Computed values

Calculations on an O atom (bonded to 2 In and 1 Ga; 3.94 Å from the defect) at an O vacancy (charge +2; the missing O was bonded to 2 In and 1 Ga; nearest metals Ga at 1.7 Å, In at 2.5 Å, In at 2.7 Å, Zn at 3.1 Å and In at 3.4 Å) in a-InGaZnO4 at a low density of 4.75 g/cm³ with r²SCAN (remark: such values missed their lab check; a learned potential made the glass) yield a ¹⁷O quadrupolar coupling constant C_Q of 4.46 MHz and a quadrupolar asymmetry parameter η_Q of 0.66.
With HSE06 on r²SCAN geometries, we obtain for an O atom (bonded to 2 In and 2 Zn at 1.96 to 2.23 Å) in In-Ga-Zn oxide (amorphous, 2:2:1 metal atomic ratio) (defect-free, quenched sample 5) (remark: such values missed their lab check; a learned potential made the glass) a ¹⁷O quadrupolar coupling constant C_Q of -1.95 MHz.
With r²SCAN, we obtain for an O atom (bonded to 3 In; 3.19 Å from the defect) at an O vacancy holding one H (charge -1; as H on metal; the missing O was bonded to 3 In and 1 Zn; nearest metals In at 1.7 Å, In at 2.0 Å, In at 2.3 Å, In at 3.5 Å and In at 3.9 Å) in amorphous In-Ga-Zn oxide (In:Ga:Zn = 10:1:1) (remark: such values missed their lab check; a learned potential made the glass; it may ionize in a larger cell; metals trap two of the electrons, and in HSE06 such forms are almost never as stable as charge +1) a ¹⁷O quadrupolar coupling constant C_Q of -3.35 MHz and a quadrupolar asymmetry parameter η_Q of 0.59.